| Formula | Space group | Theory | Remark | Result |
|---|---|---|---|---|
| Pt$_3$NiNb$_4$ | Fmm2 | r2SCAN | - | calculated density 13.37 g cm⁻³; ⟨d$_{NN}$⟩ 2.757 angstrom; a-axis length 5.523 angstrom; b-axis length 9.163 angstrom; cell length c 9.969 angstrom; average distance d$_{avg}$ from Pt to the 12 nearest atoms 2.814 angstrom |
| Hf2Zr4GaSb2 | Amm2 | r2SCAN | - | calculated density 8.803 g cm⁻³; ⟨d$_{NN}$⟩ 2.854 angstrom; a-axis length 3.924 angstrom; b-axis length 13.12 angstrom; cell length c 7.586 angstrom; average distance d$_{avg}$ from Hf to the 11 nearest atoms 3.103 angstrom |
| Al$_2$Ga$_2$TeSe$_5$ | P1 | HSE06 | - | calculated density 4.524 g cm⁻³; ⟨d$_{NN}$⟩ 2.416 angstrom; a-axis length 6.703 angstrom; b-axis length 6.853 angstrom; cell length c 6.891 angstrom; average distance d$_{avg}$ from Te to the 2 nearest atoms 2.530 angstrom |
| BeMnSe$_2$ | P$\bar{4}$m2 | r2SCAN | - | calculated density 4.353 g cm⁻³; ⟨d$_{NN}$⟩ 2.342 angstrom; average distance d$_{avg}$ from Be to the 4 nearest atoms 2.281 angstrom; average distance d$_{avg}$ from Mn to the 4 nearest atoms 2.524 angstrom |
| Cu2SnSeTe2 | Cmc21 | r2SCAN | - | calculated density 5.968 g cm⁻³; ⟨d$_{NN}$⟩ 2.512 angstrom; a-axis length 12.73 angstrom; b-axis length 7.266 angstrom; cell length c 6.979 angstrom; average distance d$_{avg}$ from Sn to the 4 nearest atoms 2.726 angstrom |
| WSrO$_3$ | Imma | PBEsol | - | calculated density 8.484 g cm⁻³; a-axis length 5.611 angstrom; b-axis length 7.936 angstrom; cell length c 5.616 angstrom; average distance d$_{avg}$ from W to the 6 nearest atoms 1.986 angstrom |
| CaIrZn2 | Cmcm | r2SCAN | - | calculated density 7.959 g cm⁻³; ⟨d$_{NN}$⟩ 2.637 angstrom; a-axis length 4.171 angstrom; b-axis length 10.25 angstrom; cell length c 7.087 angstrom; average distance d$_{avg}$ from Ir to the 9 nearest atoms 2.704 angstrom |
| Cs2ScAgF6 | Fm-3m | PBEsol | - | calculated density 4.989 g cm⁻³; ⟨d$_{NN}$⟩ 2.291 angstrom; a-axis length 8.918 angstrom; average distance d$_{avg}$ from Cs to the 12 nearest atoms 3.160 angstrom |
| Ag$_6$PdMg | Fmmm | r2SCAN | - | calculated density 9.526 g cm⁻³; average distance d$_{avg}$ from Ag to the 12 nearest atoms 2.888 angstrom |
| Zn$_2$HgCdTe$_4$ | I$\bar{4}$ | PBEsol | - | calculated density 6.398 g cm⁻³; ⟨d$_{NN}$⟩ 2.677 angstrom; a-axis length 6.297 angstrom; cell length c 12.49 angstrom; average distance d$_{avg}$ from Hg to the 4 nearest atoms 2.817 angstrom; average distance d$_{avg}$ from Cd to the 4 nearest atoms 2.806 angstrom |
| ZrTi3O8 | Cm | HSE06 | - | calculated density 4.002 g cm⁻³; ⟨d$_{NN}$⟩ 1.872 angstrom; a-axis length 12.48 angstrom; b-axis length 3.794 angstrom; cell length c 6.654 angstrom; angle between the a and c axes of the conventional cell 107.1 deg |
| Hf$_4$Lu$_2$C$_3$N$_3$ | P2/m | r2SCAN | - | calculated density 12.59 g cm⁻³; ⟨d$_{NN}$⟩ 2.289 angstrom; a-axis length 5.675 angstrom; b-axis length 3.281 angstrom; cell length c 8.089 angstrom; angle between the a and c axes of the conventional cell 90.10 deg |
| PbCaSrBaSe$_4$ | P2/m | r2SCAN | - | calculated density 5.282 g cm⁻³; ⟨d$_{NN}$⟩ 3.110 angstrom; a-axis length 7.678 angstrom; b-axis length 4.442 angstrom; cell length c 7.705 angstrom; angle between the a and c axes of the conventional cell 109.5 deg |
| SnAg$_4$Ca$_2$Ge$_3$ | Amm2 | r2SCAN | - | calculated density 6.574 g cm⁻³; ⟨d$_{NN}$⟩ 2.715 angstrom; a-axis length 6.244 angstrom; b-axis length 6.170 angstrom; cell length c 11.12 angstrom; average distance d$_{avg}$ from Ge to the 5 nearest atoms 2.613 angstrom |
| Ga$_3$AlCd$_4$As$_4$S$_4$ | R3m | HSE06 | - | calculated density 4.807 g cm⁻³; ⟨d$_{NN}$⟩ 2.418 angstrom; a-axis length 8.124 angstrom; cell length c 20.19 angstrom; average distance d$_{avg}$ from Ga to the 4 nearest atoms 2.435 angstrom; average distance d$_{avg}$ from Al to the 4 nearest atoms 2.423 angstrom |
| ZrMo2Ga4 | I4/mmm | r2SCAN | - | calculated density 8.290 g cm⁻³; ⟨d$_{NN}$⟩ 2.613 angstrom; a-axis length 6.500 angstrom; cell length c 5.330 angstrom; average distance d$_{avg}$ from Mo to the 10 nearest atoms 2.696 angstrom |
| Au$_3$AgRu$_2$O$_{10}$ | Pmm2 | r²SCAN+D3(BJ) | - | calculated density 7.574 g cm⁻³; ⟨d$_{NN}$⟩ 1.900 angstrom; a-axis length 5.819 angstrom; b-axis length 6.232 angstrom; cell length c 6.414 angstrom; average distance d$_{avg}$ from Ag to the 4 nearest atoms 2.299 angstrom |
| RuCo$_4$Mn | Amm2 | PBEsol | doubtful | calculated density 10.25 g cm⁻³; ⟨d$_{NN}$⟩ 2.419 angstrom; a-axis length 3.943 angstrom; b-axis length 2.491 angstrom; cell length c 12.92 angstrom; average distance d$_{avg}$ from Ru to the 12 nearest atoms 2.486 angstrom |
| AuPt$_3$Zr$_2$Hf$_2$ | I4mm | r2SCAN | - | calculated density 14.42 g cm⁻³; ⟨d$_{NN}$⟩ 2.756 angstrom; a-axis length 4.975 angstrom; cell length c 12.30 angstrom; average distance d$_{avg}$ from Au to the 14 nearest atoms 3.104 angstrom; average distance d$_{avg}$ from Pt to the 14 nearest atoms 3.099 angstrom |
| Sn$_2$HgCd$_3$Si$_2$P$_8$ | C2 | r2SCAN | - | calculated density 4.787 g cm⁻³; ⟨d$_{NN}$⟩ 2.346 angstrom; a-axis length 8.195 angstrom; b-axis length 11.13 angstrom; cell length c 8.210 angstrom; angle between the a and c axes of the conventional cell 90.01 deg |
| ScLuCl$_4$Br$_2$ | C2 | r²SCAN+D3(BJ) | - | calculated density 3.784 g cm⁻³; ⟨d$_{NN}$⟩ 2.546 angstrom; a-axis length 6.508 angstrom; b-axis length 11.65 angstrom; cell length c 6.365 angstrom; angle between the a and c axes of the conventional cell 108.5 deg |
| Lu$_4$Na$_4$SeS$_7$ | R3m | HSE06 | - | calculated density 5.105 g cm⁻³; ⟨d$_{NN}$⟩ 2.752 angstrom; a-axis length 7.843 angstrom; cell length c 20.06 angstrom; average distance d$_{avg}$ from Se to the 6 nearest atoms 2.852 angstrom; average distance d$_{avg}$ from S to the 6 nearest atoms 2.813 angstrom |
| In$_4$Y$_2$O$_9$ | Cm | r2SCAN | - | calculated density 6.738 g cm⁻³; ⟨d$_{NN}$⟩ 2.155 angstrom; a-axis length 13.88 angstrom; b-axis length 3.367 angstrom; cell length c 8.424 angstrom; angle between the a and c axes of the conventional cell 102.1 deg |
| SnPbCdZnRb$_4$ | Cm | PBEsol | - | calculated density 4.439 g cm⁻³; ⟨d$_{NN}$⟩ 3.241 angstrom; a-axis length 8.468 angstrom; b-axis length 11.31 angstrom; cell length c 6.607 angstrom; angle between the a and c axes of the conventional cell 90.94 deg |